Simulation summary

When Cs2SiH6 (P-3m1, #164) is calculated with HSE, the computed minimum direct band gap is 3.340 eV.
We ran rVV10 on Pb substituting for Sb (next to 4 Se and 2 Te) in Bi4Sb2Se4Te5 (P1) (1 in 4) and found that its substitutional energy is -0.3 eV.
When Pd2AuZn6 (P-62m, #189) is calculated with r²SCAN, the average volume per atom is 15 A^3/atom.
We ran GGA-PBEsol on copper replacing magnesium (Cu_Mg) in MgFe2 (Fd-3m, #227) (1 out of 8) and found that its average DOS within approximately ±0.4 eV of the Fermi level is 0.972 states/eV per atom, its spin polarization around the Fermi energy is -18.72 %, its net spin magnetization integrated over the cell is 26.01 μB and its maximum site-projected spin moment is 1.717 μB.
We ran r2SCAN+rVV10 on TaMoS4 (Pmma) and found that its computed electronic band gap is 0.0 eV.
When a thin (110)-oriented layer of Zr4NS (approximately 8 Å in thickness, {100}-oriented in the parent tetragonal frame, oxygen in place of the outermost sulfur) is calculated with HSE, the average DOS within approximately ±0.2 eV of the Fermi level is 0.582 states/eV per atom.
We ran vdW-DF3-opt2 on a neutral carbon antisite on the nitrogen site (C_N) (site 2 of 3) in TaMo3CN3 (P3m1, #156) (32-site supercell, all Δμ = 0 relative to the elemental phases) (remark: doubtful: it includes the strain energy of another functional's geometry) and found that its formation enthalpy is 0.9 eV.
When La2Sb4O8BrCl (I4/mmm, #139) is calculated with HSE, the ΔE_f is -2.0 eV atom⁻¹.
When the neutral phosphorus vacancy (V_P) in La2Ni2SbP (P-6m2, #187) (24-site supercell, all Δμ = 0 relative to the elemental phases) is calculated with PET-OMat-S (machine-learned potential), the formation enthalpy is 3.9 eV.
When AgSO4(100) surface (I-4, #82) (11.7 Å thick) is calculated with GGA-PBEsol, the vacuum work function is 7.2 eV.
When silicon replacing gallium (Si_Ga) (13-fold site) in VCo2Ga3 (P4/mmm, #123) (1 out of 12) is calculated with SOGGA, the average DOS within approximately ±0.4 eV of the Fermi level is 0.702 states/eV per atom, the spin polarization around the Fermi energy is 2.41 %, the net spin magnetization integrated over the cell is 0.836 μB and the maximum site-projected spin moment is 0.196 μB.
We ran r²SCAN on CaUO4 (R-3m, #166) and found that its Γ-point frequency of the computational cell's topmost phonon branch is 690.6 1/cm.
We ran r²SCAN on SrFe2PAs (I4mm, #107) and found that its lattice parameter a is 3.842 Å and its lattice parameter c is 11.61 Å.
When CaHf4Zn5(110) surface (P4/mmm, #123) (4.7 Å thick) is calculated with r²SCAN, the specific surface energy is 1.6 J/m2.
We ran HSEsol on scheelite GdNbO4(001) surface (8.3 Å thick) and found that its net magnetic moment μ is 1.2 μB per atom.
When Na2LiRhH6(110) surface (Fm-3m, #225) (10.2 Å thick) is calculated with HSEsol, the valence band maximum below the vacuum level is 6.2 eV.
We ran GGA-PBEsol on a neutral Pd vacancy in YPdGa2 (Cmcm) (32-atom cell) and found that its average DOS within approximately ±0.4 eV of the Fermi level is 0.454 states/eV per atom.
We ran GGA-PBEsol on Ag substituting for Ti in δ′-Ti2N (I41/amd) (1 in 20) and found that its average DOS within approximately ±0.4 eV of the Fermi level is 0.542 states/eV per atom.
We ran r²SCAN on silver replacing hafnium (Ag_Hf) (4-fold site) in Hf3Ge2 (P4/mbm, #127) (1 out of 18) and found that its average DOS within approximately ±0.4 eV of the Fermi level is 0.520 states/eV per atom.
When Li3Hg2In3SeS7 (P1, #1) is calculated with r²SCAN, the average volume per atom is 24 A^3/atom.
We ran DD-r2SCANH on mullite-type Bi2Al4O9 and found that its computed width of the largest electronic gap close to E_F is 5.138 eV and its computed highest occupied to lowest unoccupied eigenvalue gap is 5.138 eV.
When AgTeF6(001) surface (Fm-3m, #225) (8.6 Å thick) is calculated with HSE, the computed electronic band gap is 0.0 eV.
When lead replacing aluminum (Pb_Al) (site 2 of 4) in Ga2Al4AsSb5 (P3m1, #156) (1 out of 16) is calculated with r2SCAN+rVV10, the substitutional energy is 1.5 eV.
When PtNi2Ag3O6 (C2/m, #12) is calculated with GGA-PBEsol, the lowest zone-center optical phonon frequency (negative if imaginary) is 84.51 1/cm.